Relaxed structures from a DFT study of Ni(Me-amd)2 adsorbed on Al/Ni-terminated NiAl(110) precovered with 11.0 H per nm²

They can include metastable forms and reference structures, such as a clean host or a free molecule. Learned potentials proposed many of the starting structures, and made any amorphous part.

A slab (Al56C8H36N4Ni57), relaxed in rev-vdW-DF2 with the first 56 atoms held:
161
Lattice="14.112 0 0 -4.704 11.6418 0 0 0 25" pbc="T T F"
Ni 0 0 6
Ni 7.056 0 6
Al 4.704 0.832 6
Al 11.76 0.832 6
Ni 2.352 1.663 6
Ni 9.408 1.663 6
Al 0 2.495 6
Al 7.056 2.495 6
Ni 4.704 3.326 6
Ni 11.76 3.326 6
Al 2.352 4.158 6
Al 9.408 4.158 6
Ni 0 4.989 6
Ni 7.056 4.989 6
Al -2.352 5.821 6
Al 4.704 5.821 6
Ni 2.352 6.652 6
Ni 9.408 6.652 6
Al 0 7.484 6
Al 7.056 7.484 6
Ni -2.352 8.316 6
Ni 4.704 8.316 6
Al 2.352 9.147 6
Al 9.408 9.147 6
Ni 0 9.979 6
Ni 7.056 9.979 6
Al -2.352 10.81 6
Al 4.704 10.81 6
Ni 3.528 0 8.037
Ni 10.584 0 8.037
Al 1.176 0.832 8.037
Al 8.232 0.832 8.037
Ni 5.88 1.663 8.037
Ni 12.936 1.663 8.037
Al 3.528 2.495 8.037
Al 10.584 2.495 8.037
Ni 1.176 3.326 8.037
Ni 8.232 3.326 8.037
Al -1.176 4.158 8.037
Al 5.88 4.158 8.037
Ni 3.528 4.989 8.037
Ni 10.584 4.989 8.037
Al 1.176 5.821 8.037
Al 8.232 5.821 8.037
Ni -1.176 6.652 8.037
Ni 5.88 6.652 8.037
Al 3.528 7.484 8.037
Al 10.584 7.484 8.037
Ni 1.176 8.316 8.037
Ni 8.232 8.316 8.037
Al -1.176 9.147 8.037
Al 5.88 9.147 8.037
Ni -3.528 9.979 8.037
Ni 3.528 9.979 8.037
Al 1.176 10.81 8.037
Al 8.232 10.81 8.037
Al 0.023 2.467 10.003
Al 7.045 2.512 10.016
Al 2.342 4.143 9.994
Ni -0.03 4.949 10.025
Ni 9.431 6.692 10.03
Al 2.339 9.133 10.002
Al 9.387 9.175 10.019
Al 4.683 10.8 10.012
Ni 14.103 0.006 10.086
Al 4.717 0.843 10.107
Al 11.743 0.828 10.101
Ni 9.381 1.649 10.122
Ni 11.771 3.293 10.138
Al 9.461 4.159 10.052
Ni 7.102 4.984 10.099
Al -2.35 5.82 10.111
Al 4.738 5.83 10.089
Ni 2.363 6.648 10.076
Al -0.043 7.47 10.057
Al 7.054 7.479 10.091
Ni -2.401 8.342 10.051
Ni 4.698 8.313 10.063
Ni -0.007 9.967 10.086
Ni 7.033 9.989 10.123
Al -2.34 10.839 10.106
Ni 7.096 0.031 10.156
Ni 2.421 1.685 10.194
Ni 4.669 3.369 10.196
Ni 5.895 1.836 12.024
Ni 1.179 3.296 12.007
Ni 8.253 3.293 11.965
Ni 3.338 4.96 12.022
Al 1.109 5.785 11.994
Al 8.358 5.815 12.049
Ni 1.206 8.271 12.027
Al -1.221 9.154 12.042
Ni 3.493 9.89 11.973
Al 1.258 0.76 12.108
Ni 13.141 1.731 12.091
Al 10.641 2.358 12.138
Al -1.153 4.144 12.078
Al 3.664 7.382 12.123
Al 10.625 7.464 12.083
Ni 8.278 8.422 12.068
Al 5.894 9.127 12.112
Ni -3.657 9.964 12.066
Al 1.209 10.751 12.062
Al 8.134 10.922 12.144
Ni 5.605 11.546 12.103
Al 5.854 4.326 12.156
Ni 3.698 0.034 12.254
Ni 10.59 4.945 12.356
Ni -1.145 6.689 12.399
Al 8.086 0.806 12.469
Al 3.574 2.523 12.491
Ni 6.23 6.787 12.486
H 6.9 2.903 12.9
H 2.203 4.158 12.948
H 2.58 8.788 12.932
H -0.091 2.825 13.035
H 9.607 3.636 13.007
H 9.63 8.82 13.012
H 4.752 10.405 12.994
H 0.401 7.121 13.076
H 7.674 7.287 13.145
H -1.964 5.348 13.165
H 3.387 6.005 13.24
H 13.01 0.658 13.282
H 10.374 0.986 13.296
H 9.848 6.011 13.284
H 5.252 7.732 13.337
H -1.924 7.759 13.292
H -3.57 11.021 13.267
H 6.05 5.52 13.468
Ni 5.716 0.372 14.024
N 3.789 0.095 14.337
N 7.654 0.768 14.425
N 3.397 2.391 14.454
H -0.588 9.669 14.474
H 7.733 2.861 14.721
H 3.621 4.447 14.744
H -2.234 10.169 14.942
C 3.355 1.195 15.027
C -1.166 10.443 14.994
H 1.446 8.546 15.133
N 2.008 10.552 15.243
C 3.115 11.207 15.16
C 8.007 1.942 15.253
C 3.222 3.582 15.288
H 5.237 11.476 15.354
H 9.093 1.983 15.451
H 2.16 3.792 15.506
H 4.694 9.796 15.544
C 1.919 9.239 15.849
C 4.44 10.844 15.764
H -0.835 10.439 16.044
H 2.892 8.818 16.146
H 7.468 1.912 16.216
H 3.776 3.493 16.235
H 1.976 0.247 16.366
C 2.765 1.013 16.402
H 1.271 9.289 16.739
H 2.32 1.939 16.773
H 4.416 10.96 16.86
H 3.518 0.669 17.128

A slab (Al56C8H36N4Ni57), relaxed in rev-vdW-DF2 with the first 56 atoms held:
161
Lattice="14.112 0 0 -4.704 11.6418 0 0 0 25" pbc="T T F"
Ni 0 0 6
Ni 7.056 0 6
Al 4.704 0.832 6
Al 11.76 0.832 6
Ni 2.352 1.663 6
Ni 9.408 1.663 6
Al 0 2.495 6
Al 7.056 2.495 6
Ni 4.704 3.326 6
Ni 11.76 3.326 6
Al 2.352 4.158 6
Al 9.408 4.158 6
Ni 0 4.989 6
Ni 7.056 4.989 6
Al -2.352 5.821 6
Al 4.704 5.821 6
Ni 2.352 6.652 6
Ni 9.408 6.652 6
Al 0 7.484 6
Al 7.056 7.484 6
Ni -2.352 8.316 6
Ni 4.704 8.316 6
Al 2.352 9.147 6
Al 9.408 9.147 6
Ni 0 9.979 6
Ni 7.056 9.979 6
Al -2.352 10.81 6
Al 4.704 10.81 6
Ni 3.528 0 8.037
Ni 10.584 0 8.037
Al 1.176 0.832 8.037
Al 8.232 0.832 8.037
Ni 5.88 1.663 8.037
Ni 12.936 1.663 8.037
Al 3.528 2.495 8.037
Al 10.584 2.495 8.037
Ni 1.176 3.326 8.037
Ni 8.232 3.326 8.037
Al -1.176 4.158 8.037
Al 5.88 4.158 8.037
Ni 3.528 4.989 8.037
Ni 10.584 4.989 8.037
Al 1.176 5.821 8.037
Al 8.232 5.821 8.037
Ni -1.176 6.652 8.037
Ni 5.88 6.652 8.037
Al 3.528 7.484 8.037
Al 10.584 7.484 8.037
Ni 1.176 8.316 8.037
Ni 8.232 8.316 8.037
Al -1.176 9.147 8.037
Al 5.88 9.147 8.037
Ni -3.528 9.979 8.037
Ni 3.528 9.979 8.037
Al 1.176 10.81 8.037
Al 8.232 10.81 8.037
Al 0.011 2.465 10.005
Al 7.04 2.509 10.023
Al 2.346 4.148 9.991
Ni -0.029 4.943 10.028
Ni 9.431 6.692 10.034
Ni -2.391 8.339 10.048
Al 2.338 9.135 10.004
Al 9.386 9.167 10.007
Al 4.679 10.805 10.016
Al 4.691 0.834 10.15
Al 11.75 0.825 10.11
Ni 9.382 1.65 10.122
Ni 2.411 1.698 10.136
Ni 11.766 3.293 10.134
Al 9.46 4.161 10.054
Ni 7.106 4.987 10.104
Al -2.348 5.816 10.113
Al 4.742 5.826 10.09
Ni 2.372 6.648 10.073
Al -0.033 7.461 10.055
Al 7.057 7.482 10.096
Ni 4.701 8.315 10.063
Ni -0.005 9.959 10.084
Ni 7.038 9.993 10.129
Al -2.326 10.835 10.068
Ni -4.699 11.636 10.087
Ni 7.07 0.028 10.17
Ni 4.668 3.359 10.202
Al 1.247 0.813 12.046
Ni 5.881 1.836 12.033
Ni 1.188 3.308 11.992
Ni 8.258 3.295 11.969
Ni 3.348 4.95 12.02
Al 1.119 5.784 11.991
Ni 1.216 8.269 12.025
Ni 3.487 9.895 11.971
Ni -3.591 9.958 11.993
Ni 13.15 1.718 12.13
Al 10.64 2.359 12.14
Al -1.15 4.134 12.079
Al 8.365 5.818 12.055
Al 3.671 7.381 12.121
Al 10.634 7.465 12.086
Ni 8.309 8.435 12.077
Al -1.191 9.102 12.052
Al 5.903 9.131 12.113
Al 1.161 10.758 12.079
Ni 5.622 11.55 12.106
Al 5.858 4.324 12.159
Al 8.171 10.915 12.151
Ni 10.597 4.942 12.358
Ni -1.142 6.66 12.416
Ni -1.165 11.575 12.416
Al 8.081 0.801 12.461
Al 3.568 2.495 12.539
Ni 6.24 6.792 12.491
H 6.905 2.901 12.903
H 2.245 4.109 12.946
H 2.589 8.779 12.928
H -0.082 2.841 13.039
H 9.611 3.638 13.013
H 9.641 8.922 13.015
H 4.76 10.407 12.987
H -2.743 10.984 12.982
H 0.409 7.107 13.074
H 7.689 7.294 13.146
H -1.958 5.329 13.181
H 3.381 6.005 13.232
H 13.076 0.634 13.323
H 10.381 0.987 13.301
H 9.859 6.012 13.285
H -1.913 7.74 13.306
H 5.263 7.74 13.339
H 6.055 5.522 13.47
Ni 5.707 0.364 14.039
N 7.652 0.756 14.419
N 3.828 0.13 14.512
N 3.416 2.425 14.511
H 7.712 2.846 14.728
H 3.655 4.491 14.725
H -0.617 9.697 14.658
C 3.386 1.253 15.14
H 1.413 8.518 15.13
C 3.132 11.19 15.142
C 8.006 1.928 15.25
H -2.218 10.252 15.193
C -1.141 10.496 15.195
N 2.043 10.504 15.204
C 3.255 3.647 15.301
H 5.251 11.491 15.349
H 9.094 1.981 15.431
H 2.196 3.874 15.52
H 4.726 9.806 15.556
C 1.98 9.185 15.8
C 4.458 10.853 15.759
H 2.967 8.73 15.982
H 7.483 1.886 16.221
H 3.816 3.592 16.247
H -0.769 10.497 16.232
H 1.995 0.375 16.515
C 2.798 1.128 16.523
H 1.437 9.237 16.758
H 2.373 2.072 16.87
H 4.422 10.983 16.854
H 3.549 0.79 17.255

A slab (Al56C8H36N4Ni57), relaxed in rev-vdW-DF2 with the first 56 atoms held:
161
Lattice="14.112 0 0 -4.704 11.6418 0 0 0 25" pbc="T T F"
Ni 0 0 6
Ni 7.056 0 6
Al 4.704 0.832 6
Al 11.76 0.832 6
Ni 2.352 1.663 6
Ni 9.408 1.663 6
Al 0 2.495 6
Al 7.056 2.495 6
Ni 4.704 3.326 6
Ni 11.76 3.326 6
Al 2.352 4.158 6
Al 9.408 4.158 6
Ni 0 4.989 6
Ni 7.056 4.989 6
Al -2.352 5.821 6
Al 4.704 5.821 6
Ni 2.352 6.652 6
Ni 9.408 6.652 6
Al 0 7.484 6
Al 7.056 7.484 6
Ni -2.352 8.316 6
Ni 4.704 8.316 6
Al 2.352 9.147 6
Al 9.408 9.147 6
Ni 0 9.979 6
Ni 7.056 9.979 6
Al -2.352 10.81 6
Al 4.704 10.81 6
Ni 3.528 0 8.037
Ni 10.584 0 8.037
Al 1.176 0.832 8.037
Al 8.232 0.832 8.037
Ni 5.88 1.663 8.037
Ni 12.936 1.663 8.037
Al 3.528 2.495 8.037
Al 10.584 2.495 8.037
Ni 1.176 3.326 8.037
Ni 8.232 3.326 8.037
Al -1.176 4.158 8.037
Al 5.88 4.158 8.037
Ni 3.528 4.989 8.037
Ni 10.584 4.989 8.037
Al 1.176 5.821 8.037
Al 8.232 5.821 8.037
Ni -1.176 6.652 8.037
Ni 5.88 6.652 8.037
Al 3.528 7.484 8.037
Al 10.584 7.484 8.037
Ni 1.176 8.316 8.037
Ni 8.232 8.316 8.037
Al -1.176 9.147 8.037
Al 5.88 9.147 8.037
Ni -3.528 9.979 8.037
Ni 3.528 9.979 8.037
Al 1.176 10.81 8.037
Al 8.232 10.81 8.037
Al 4.712 0.804 10.021
Al 11.767 0.825 10.033
Ni 9.397 1.663 10.026
Ni 11.743 3.313 10.046
Al 2.348 4.16 10.02
Al 9.35 4.153 10.033
Al 4.674 5.828 9.995
Al 11.761 5.795 9.987
Al -2.341 10.787 10.018
Al 4.734 10.847 10.032
Ni 2.344 1.621 10.059
Al 0.004 2.48 10.102
Al 7.057 2.529 10.121
Ni 4.728 3.342 10.07
Ni 9.384 6.63 10.07
Al -0.054 7.41 10.055
Al 7.055 7.491 10.088
Ni -2.32 8.324 10.097
Ni 4.714 8.348 10.122
Al 9.401 9.136 10.084
Al 2.433 9.225 10.068
Ni 7.055 9.992 10.077
Ni -4.685 11.636 10.098
Ni 7.074 0.061 10.222
Ni 0.022 4.954 10.195
Ni 7.023 5.028 10.161
Ni 2.344 6.666 10.169
Ni 0.026 9.963 10.156
Ni 1.173 8.314 11.762
Ni 10.579 4.964 11.926
Al 3.521 2.478 12.004
Al 10.56 2.518 12.028
Ni 3.5 5.022 12.01
Ni 5.614 6.578 12.032
Al 10.619 7.471 11.993
Ni -1.199 11.553 12.018
Ni 10.589 0.089 12.123
Al 1.165 0.886 12.137
Ni 5.666 1.564 12.11
Ni 12.807 1.578 12.14
Ni 1.354 3.369 12.12
Al -1.158 4.014 12.116
Ni -1.326 6.447 12.134
Al 6.073 9.002 12.125
Ni -3.403 10.021 12.083
Ni 3.744 10.117 12.125
Al 8.307 10.795 12.089
Al 8.228 1.016 12.15
Al 5.917 4.072 12.173
Al 8.158 5.999 12.17
Ni 8.37 3.603 12.347
Al 1.089 5.882 12.348
Al 3.451 7.633 12.336
Al -1.108 8.999 12.315
Al 1.297 10.735 12.331
Ni 8.542 8.463 12.495
H 11.345 5.992 12.906
H 5.221 10.422 12.883
H 12.041 0.382 13.045
H 4.73 0.484 12.999
H 2.301 4.438 13.016
H 4.821 5.422 13
H -2.472 11.087 13.037
H 9.884 3.985 13.071
H 9.941 1.016 13.206
H 5.685 7.616 13.243
H 10.04 8.914 13.164
H 1.362 2.269 13.303
H 8.155 2.362 13.321
H 5.548 2.668 13.288
H 12.676 2.684 13.318
H 7.553 4.523 13.347
H 7.579 9.392 13.351
H 8.388 7.197 13.474
C -0.803 6.874 14.044
C 3.173 9.755 14.043
N 0.652 6.475 14.17
N 3.101 8.245 14.169
Ni 1.179 8.32 14.181
N -0.748 8.385 14.152
N 1.718 10.162 14.154
H 4.087 11.498 14.95
H -1.72 5.133 14.956
H 11.377 6.572 14.987
H 5.093 10.057 15.009
C -1.698 6.224 15.089
C 4.056 10.409 15.092
H 2.093 5.367 15.22
H 3.727 6.529 15.204
H -1.374 10.107 15.178
H 0.267 11.272 15.188
C 1.045 5.667 15.338
C 3.736 7.617 15.341
C -1.397 9.019 15.315
C 1.314 10.971 15.318
H 6.613 0.256 15.375
H 0.452 4.739 15.386
H 4.792 7.92 15.421
H -2.458 8.728 15.376
H -1.37 6.436 16.121
H 3.713 10.21 16.122
H 0.936 6.205 16.295
H 3.229 7.862 16.29
H -0.909 8.769 16.273
H 1.411 10.431 16.275

A slab (Al56C8H36N4Ni57), relaxed in rev-vdW-DF2 with the first 56 atoms held:
161
Lattice="14.112 0 0 -4.704 11.6418 0 0 0 25" pbc="T T F"
Ni 0 0 6
Ni 7.056 0 6
Al 4.704 0.832 6
Al 11.76 0.832 6
Ni 2.352 1.663 6
Ni 9.408 1.663 6
Al 0 2.495 6
Al 7.056 2.495 6
Ni 4.704 3.326 6
Ni 11.76 3.326 6
Al 2.352 4.158 6
Al 9.408 4.158 6
Ni 0 4.989 6
Ni 7.056 4.989 6
Al -2.352 5.821 6
Al 4.704 5.821 6
Ni 2.352 6.652 6
Ni 9.408 6.652 6
Al 0 7.484 6
Al 7.056 7.484 6
Ni -2.352 8.316 6
Ni 4.704 8.316 6
Al 2.352 9.147 6
Al 9.408 9.147 6
Ni 0 9.979 6
Ni 7.056 9.979 6
Al -2.352 10.81 6
Al 4.704 10.81 6
Ni 3.528 0 8.037
Ni 10.584 0 8.037
Al 1.176 0.832 8.037
Al 8.232 0.832 8.037
Ni 5.88 1.663 8.037
Ni 12.936 1.663 8.037
Al 3.528 2.495 8.037
Al 10.584 2.495 8.037
Ni 1.176 3.326 8.037
Ni 8.232 3.326 8.037
Al -1.176 4.158 8.037
Al 5.88 4.158 8.037
Ni 3.528 4.989 8.037
Ni 10.584 4.989 8.037
Al 1.176 5.821 8.037
Al 8.232 5.821 8.037
Ni -1.176 6.652 8.037
Ni 5.88 6.652 8.037
Al 3.528 7.484 8.037
Al 10.584 7.484 8.037
Ni 1.176 8.316 8.037
Ni 8.232 8.316 8.037
Al -1.176 9.147 8.037
Al 5.88 9.147 8.037
Ni -3.528 9.979 8.037
Ni 3.528 9.979 8.037
Al 1.176 10.81 8.037
Al 8.232 10.81 8.037
Al 0.008 2.465 10.007
Al 7.033 2.526 10.025
Al 2.341 4.151 9.993
Ni -0.044 4.96 10.047
Ni 9.441 6.664 10.01
Al -0.006 7.472 10.024
Al 2.341 9.142 10.008
Al 4.67 10.806 10
Al 4.681 0.836 10.149
Al 11.744 0.825 10.108
Ni 2.395 1.692 10.117
Ni 9.368 1.665 10.116
Ni 11.763 3.272 10.121
Al 9.455 4.16 10.053
Ni 7.106 5.016 10.113
Al 4.745 5.829 10.095
Al 11.749 5.789 10.079
Ni 2.385 6.655 10.075
Al 7.077 7.511 10.116
Ni -2.369 8.289 10.069
Ni 4.7 8.313 10.059
Al 9.381 9.149 10.069
Ni 0.003 9.967 10.074
Ni 7.033 10.016 10.113
Al -2.323 10.815 10.076
Ni -4.694 11.619 10.101
Ni 7.069 0.043 10.174
Ni 4.663 3.36 10.194
Al 1.257 0.811 12.048
Ni 5.868 1.839 12.03
Ni 1.186 3.307 12.001
Ni 8.255 3.313 11.977
Ni 3.338 4.951 12.023
Al 1.129 5.796 11.996
Al 8.36 5.842 12.047
Ni 1.196 8.277 12.03
Ni 3.485 9.908 11.976
Ni 13.156 1.724 12.14
Al 10.635 2.385 12.139
Al -1.168 4.125 12.078
Ni -1.135 6.615 12.131
Al 3.66 7.387 12.124
Al 10.628 7.464 12.079
Al -1.166 9.1 12.063
Al 5.882 9.148 12.085
Ni -3.51 9.929 12.05
Al 1.151 10.768 12.074
Ni 5.572 11.593 12.058
Al 5.85 4.317 12.154
Al 8.162 10.951 12.152
Ni 8.273 8.537 12.32
Ni 10.596 4.996 12.381
Ni 6.212 6.783 12.45
Ni -1.165 11.593 12.442
Al 8.054 0.818 12.472
Al 3.564 2.501 12.552
H 6.899 2.902 12.903
H 2.588 8.78 12.925
H -0.083 2.853 13.049
H 9.614 3.673 13.015
H 2.25 4.099 12.954
H 0.241 7.215 13.008
H 4.784 10.429 12.977
H -2.779 11.026 13.039
H -1.971 5.435 13.105
H 9.787 8.81 13.074
H 3.369 6.009 13.236
H 7.669 7.222 13.174
H 13.05 0.653 13.339
H 10.392 0.999 13.279
H 9.859 6.061 13.298
H 5.248 7.73 13.317
H 7.633 9.608 13.334
H 6.028 5.526 13.452
Ni 5.706 0.367 14.041
N 7.651 0.767 14.43
N 3.827 0.147 14.532
N 3.437 2.447 14.527
H 7.713 2.857 14.74
H 3.681 4.514 14.713
H -0.651 9.711 14.675
H 1.412 8.529 15.111
C 3.132 11.199 15.145
C 3.412 1.279 15.163
H -2.228 10.295 15.247
C -1.147 10.52 15.224
N 2.042 10.513 15.204
C 8.008 1.938 15.26
C 3.302 3.676 15.311
H 5.253 11.489 15.336
H 9.097 1.99 15.438
H 2.252 3.904 15.566
H 4.721 9.807 15.555
C 1.976 9.19 15.79
C 4.46 10.857 15.755
H 2.962 8.733 15.973
H 7.488 1.895 16.233
H 3.896 3.63 16.237
H -0.751 10.517 16.252
H 2.039 0.436 16.578
C 2.861 1.168 16.562
H 1.427 9.235 16.745
H 4.434 10.992 16.848
H 2.47 2.122 16.922
H 3.624 0.81 17.272

A slab (Al56C8H36N4Ni57), relaxed in rev-vdW-DF2 with the first 56 atoms held:
161
Lattice="14.112 0 0 -4.704 11.6418 0 0 0 25" pbc="T T F"
Ni 0 0 6
Ni 7.056 0 6
Al 4.704 0.832 6
Al 11.76 0.832 6
Ni 2.352 1.663 6
Ni 9.408 1.663 6
Al 0 2.495 6
Al 7.056 2.495 6
Ni 4.704 3.326 6
Ni 11.76 3.326 6
Al 2.352 4.158 6
Al 9.408 4.158 6
Ni 0 4.989 6
Ni 7.056 4.989 6
Al -2.352 5.821 6
Al 4.704 5.821 6
Ni 2.352 6.652 6
Ni 9.408 6.652 6
Al 0 7.484 6
Al 7.056 7.484 6
Ni -2.352 8.316 6
Ni 4.704 8.316 6
Al 2.352 9.147 6
Al 9.408 9.147 6
Ni 0 9.979 6
Ni 7.056 9.979 6
Al -2.352 10.81 6
Al 4.704 10.81 6
Ni 3.528 0 8.037
Ni 10.584 0 8.037
Al 1.176 0.832 8.037
Al 8.232 0.832 8.037
Ni 5.88 1.663 8.037
Ni 12.936 1.663 8.037
Al 3.528 2.495 8.037
Al 10.584 2.495 8.037
Ni 1.176 3.326 8.037
Ni 8.232 3.326 8.037
Al -1.176 4.158 8.037
Al 5.88 4.158 8.037
Ni 3.528 4.989 8.037
Ni 10.584 4.989 8.037
Al 1.176 5.821 8.037
Al 8.232 5.821 8.037
Ni -1.176 6.652 8.037
Ni 5.88 6.652 8.037
Al 3.528 7.484 8.037
Al 10.584 7.484 8.037
Ni 1.176 8.316 8.037
Ni 8.232 8.316 8.037
Al -1.176 9.147 8.037
Al 5.88 9.147 8.037
Ni -3.528 9.979 8.037
Ni 3.528 9.979 8.037
Al 1.176 10.81 8.037
Al 8.232 10.81 8.037
Al 11.76 0.81 10.043
Ni 9.425 1.654 10.044
Al -0.006 2.503 10.041
Al 7.068 2.486 10.024
Al 0.032 7.518 10.003
Al 7.065 7.468 10.045
Al 9.413 9.128 10.024
Al 2.354 9.169 10.022
Al -2.378 10.801 10.035
Al 4.72 10.781 10.04
Al 4.705 0.817 10.108
Ni 2.349 1.689 10.105
Ni 4.698 3.282 10.112
Ni 11.785 3.307 10.108
Al 2.363 4.176 10.099
Al 9.436 4.165 10.074
Ni 7.044 4.971 10.08
Al -2.349 5.81 10.104
Al 4.69 5.787 10.087
Ni 2.36 6.678 10.063
Ni 9.425 6.672 10.069
Ni -2.324 8.321 10.121
Ni 4.717 8.275 10.105
Ni 7.06 9.958 10.109
Ni 2.367 11.635 10.084
Ni 9.372 11.621 10.077
Ni -0.01 5.004 10.167
Ni -0.067 9.981 10.222
Ni -1.006 6.877 12.045
Ni 1.216 8.438 12.036
Al 1.086 0.81 12.051
Al 8.303 0.789 12.053
Ni 6.103 1.716 12.142
Ni 12.929 1.65 12.087
Al 10.578 2.407 12.062
Ni 1.113 3.316 12.1
Ni 8.243 3.284 12.077
Al 5.886 4.132 12.083
Al 1.211 5.842 12.128
Al 8.253 5.794 12.062
Ni 5.936 6.621 12.134
Al 10.672 7.337 12.124
Al 3.558 7.456 12.097
Ni 8.277 8.317 12.068
Al 5.906 9.104 12.121
Ni -3.572 9.889 12.057
Ni 3.536 9.933 12.072
Al 8.228 10.784 12.123
Al 1.149 10.914 12.132
Ni -1.39 11.614 12.104
Ni 5.893 11.588 12.127
Al 3.575 2.41 12.152
Al -1.244 4.237 12.16
Ni 10.399 4.785 12.42
Ni 3.503 4.981 12.408
Al -1.114 9.218 12.621
H 11.902 0.624 13.025
H -0.246 2.785 13.023
H 7.301 7.227 13.008
H 0.35 7.345 12.951
H 9.65 8.787 12.998
H 2.533 8.902 13.007
H -2.454 10.678 12.986
H 4.515 11.004 13.014
H 6.926 2.859 13.075
H 2.553 3.664 13.072
H 5.063 5.443 13.098
H 9.477 3.574 13.164
H 6.081 0.608 13.322
H 3.413 1.02 13.319
H 9.888 6.003 13.312
H 2.765 6.08 13.296
H -1.953 7.114 13.289
H 11.648 4.522 13.391
N -1.093 9.128 14.74
H 0.924 9.68 14.913
H 2.118 7.656 15.081
H -0.203 11.036 15.143
Ni -1.257 7.208 15.2
H -2.476 11.439 15.222
N 0.478 6.376 15.274
C -2.375 9.295 15.309
C -0.043 9.963 15.35
H 10.812 4.579 15.533
N -2.894 8.116 15.467
H 9.151 8.531 15.541
H -4.04 10.623 15.509
H 1.615 3.939 15.691
N -1.388 5.395 15.69
H 9.607 6.821 15.726
C -2.963 10.599 15.734
C -0.075 5.246 15.759
H 2.509 6.071 15.777
C 1.748 6.87 15.756
C 9.894 7.848 15.984
H 0.084 3.138 16.127
H 12.049 3.438 16.091
C 11.712 4.485 16.158
C 0.678 4.053 16.255
H 0.001 9.804 16.441
H 1.669 7.301 16.774
H -2.841 10.73 16.823
H 9.871 7.956 17.082
H 11.433 4.694 17.207
H 0.925 4.158 17.324

A slab (Al56C8H36N4Ni57), relaxed in rev-vdW-DF2 with the first 56 atoms held:
161
Lattice="14.112 0 0 -4.704 11.6418 0 0 0 25" pbc="T T F"
Ni 0 0 6
Ni 7.056 0 6
Al 4.704 0.832 6
Al 11.76 0.832 6
Ni 2.352 1.663 6
Ni 9.408 1.663 6
Al 0 2.495 6
Al 7.056 2.495 6
Ni 4.704 3.326 6
Ni 11.76 3.326 6
Al 2.352 4.158 6
Al 9.408 4.158 6
Ni 0 4.989 6
Ni 7.056 4.989 6
Al -2.352 5.821 6
Al 4.704 5.821 6
Ni 2.352 6.652 6
Ni 9.408 6.652 6
Al 0 7.484 6
Al 7.056 7.484 6
Ni -2.352 8.316 6
Ni 4.704 8.316 6
Al 2.352 9.147 6
Al 9.408 9.147 6
Ni 0 9.979 6
Ni 7.056 9.979 6
Al -2.352 10.81 6
Al 4.704 10.81 6
Ni 3.528 0 8.037
Ni 10.584 0 8.037
Al 1.176 0.832 8.037
Al 8.232 0.832 8.037
Ni 5.88 1.663 8.037
Ni 12.936 1.663 8.037
Al 3.528 2.495 8.037
Al 10.584 2.495 8.037
Ni 1.176 3.326 8.037
Ni 8.232 3.326 8.037
Al -1.176 4.158 8.037
Al 5.88 4.158 8.037
Ni 3.528 4.989 8.037
Ni 10.584 4.989 8.037
Al 1.176 5.821 8.037
Al 8.232 5.821 8.037
Ni -1.176 6.652 8.037
Ni 5.88 6.652 8.037
Al 3.528 7.484 8.037
Al 10.584 7.484 8.037
Ni 1.176 8.316 8.037
Ni 8.232 8.316 8.037
Al -1.176 9.147 8.037
Al 5.88 9.147 8.037
Ni -3.528 9.979 8.037
Ni 3.528 9.979 8.037
Al 1.176 10.81 8.037
Al 8.232 10.81 8.037
Ni 0.033 0.005 10.026
Al 11.739 0.852 10.002
Al 0.021 2.522 10.036
Al 7.032 2.479 10.008
Al -2.319 5.835 10
Al -0.005 7.477 9.995
Al 7.068 7.488 10.019
Al 2.328 9.14 10.004
Al 9.412 9.135 10.029
Ni -0.008 9.938 10.039
Al 4.662 0.802 10.061
Ni 2.364 1.7 10.085
Ni 4.669 3.291 10.068
Ni 11.751 3.305 10.101
Al 9.408 4.142 10.146
Al 2.36 4.16 10.116
Ni 0.048 5.025 10.072
Ni 7.072 5.026 10.107
Al 4.699 5.827 10.068
Ni 2.353 6.618 10.094
Ni 4.697 8.374 10.084
Ni 7.032 9.982 10.056
Al -2.323 10.813 10.059
Al 4.668 10.843 10.128
Ni 7.042 0.02 10.166
Ni -2.398 8.305 10.162
Ni 9.446 6.657 10.256
Ni 9.358 1.625 10.358
Al 1.172 0.782 12.011
Ni 12.945 1.639 11.989
Ni 5.819 1.651 12.01
Ni 8.014 3.255 12.003
Al -1.119 4.146 12.041
Al 5.843 4.201 12.047
Ni 10.815 5.05 11.984
Ni -1.083 6.677 12.029
Ni 5.92 6.779 12.042
Al 3.535 7.557 12.041
Ni 1.122 8.223 11.989
Ni 8.17 8.346 11.986
Al 8.285 10.805 11.996
Ni 10.804 0.045 12.061
Al -1.178 9.139 12.075
Al 5.803 9.277 12.128
Ni 3.263 9.908 12.116
Ni -3.539 9.985 12.069
Al 1.071 10.786 12.055
Al 3.455 2.642 12.167
Al 1.282 5.69 12.175
Al 10.547 2.541 12.334
Al 8.298 5.783 12.294
Ni -1.182 11.608 12.338
Ni 1.016 3.125 12.35
Ni 3.739 5.239 12.408
Al 10.585 7.484 12.396
Al 8.274 0.723 12.5
H 9.207 9.397 12.948
H 11.93 0.85 12.998
H 4.435 1.302 13.009
H 6.709 2.749 12.976
H -2.033 5.607 12.979
H 0.229 7.168 12.992
H 6.854 7.868 12.98
H 2.383 8.753 13.002
H 0.047 1.914 13.083
H 4.69 6.443 13.125
H -2.686 11.19 13.082
H 4.312 4.058 13.308
H 0.44 4.277 13.286
H -0.419 10.56 13.288
H 6 10.64 13.286
H 2.147 2.762 13.402
H 2.569 5.599 13.433
H 3.512 10.715 13.398
Ni 9.431 4.192 13.9
N 10.338 2.537 14.346
N 8.508 5.854 14.318
N 8.371 1.231 14.437
H 12.386 3.013 14.443
H 6.497 5.237 14.428
N 10.385 7.291 14.368
H 6.606 0.113 14.624
H -2.247 8.757 14.555
C 9.269 1.997 15.046
C 9.514 6.52 15.004
C 11.573 2.751 15.131
C 7.279 5.601 15.105
C 7.222 0.788 15.231
C -2.71 7.973 15.17
H 6.58 1.637 15.525
H -1.908 7.283 15.49
H 11.867 1.82 15.644
H 6.909 6.537 15.555
H 11.485 3.566 15.868
H 7.416 4.842 15.892
H 7.531 0.238 16.133
H -3.14 8.466 16.055
C 9.198 2.191 16.543
C 9.552 6.427 16.511
H 8.171 2.414 16.858
H 9.844 3.007 16.879
H 8.993 5.562 16.878
H 10.587 6.344 16.867
H 9.118 7.331 16.974
H 9.507 1.271 17.07
